Computed values

At the r2SCAN with independent particles and HSE06's gap level, rhombohedral LiBO$_{2}$ (space group R-3m, No. 166) (gap: HSE06, wavelength: 589, thickness: 500) shows a polarization-dependent absorption edge shift of 0.87 eV, an abs. coeff. (589 nm) of 0.00 per μm, a theoretical maximum solar cell efficiency for a film 500 nm thick of 0.0 %, a high-frequency dielectric constant ε$_{∞}$ in the independent-particle approximation of 2.50 and an Abbe number V$_{d}$ of 64.0.
At the r2SCAN+U with independent particles and HSE06's gap level, CaFeScO4 (space group P21/m) (gap: HSE06, wavelength: 193, thickness: 500) shows a polarization-dependent absorption edge shift of 0.43 eV, an abs. coeff. (193 nm) of 47.60 per μm, a theoretical maximum solar cell efficiency for a film 500 nm thick of 2.5 %, a high-frequency dielectric constant ε$_{∞}$ in the independent-particle approximation of 4.35 and an Abbe number V$_{d}$ of 20.2.
According to r2SCAN+rVV10 with independent particles and HSE06's gap, orthorhombic Cd$_{11}$Ge$_{2}$Te$_{11}$ (space group Pmm2, No. 25) has a polarization-dependent absorption edge shift of 0.27 eV, a high-frequency dielectric constant ε$_{∞}$ in the independent-particle approximation of 8.35, a theoretical maximum solar cell efficiency for a film 500 nm thick of 27.2 % and an abs. coeff. (589 nm) of 7.58 per μm.
According to r2SCAN with independent particles and HSE06's gap, triclinic W$_{3}$Y$_{2}$O$_{12}$ (space group P-1, No. 2) (gap: HSE06, wavelength: 420, thickness: 500) has a polarization-dependent absorption edge shift of 0.17 eV, an abs. coeff. (420 nm) of 0.00 per μm, a theoretical maximum solar cell efficiency for a film 500 nm thick of 0.0 %, a high-frequency dielectric constant ε$_{∞}$ in the independent-particle approximation of 3.41 and an Abbe number V$_{d}$ of 38.6.